DFT results

At the HISS level, defect complex of an oxygen vacancy and an added hydrogen atom near the a-HfO2/a-Al2O3 heterointerface (0.1 angstroms inside the Al2O3 (amorphous) from interface 1) (remark: one site in one model; the passivant doesn't stay bonded at the defect; the defect moves or rebonds away from this site; its depth differs with its charge; the same calculation in HSE06 missed its lab check) shows a +3/+1 CTL referenced to the VBM of amorphous HfO2 of 4.31 eV.
At the DFT (r2SCAN) level, interstitial O near the a-HfO2/a-SiO2 interface (interface 2, 1.0 Å into a-HfO2, bonds to 2 Hf + 1 O (q = +2) and to 2 Hf + 1 Si (q = -2)) (remark: one site in one model; one charge is only metastable; the glass itself may hold the carrier; the defect moves or rebonds away from this site; the same calculation in HSE06 missed its lab check) shows a +1/0 CTL referenced to the VBM of amorphous HfO2 of -0.12 eV.